Simulation summary

* Mg6TeSeO12 [R-3]: PBE (remark: doubtful: it includes the strain energy of another functional's geometry) excess enthalpy over a mechanical mixture of R-3 Mg3TeO6 and R-3 Mg3SeO6 11.08 meV atom⁻¹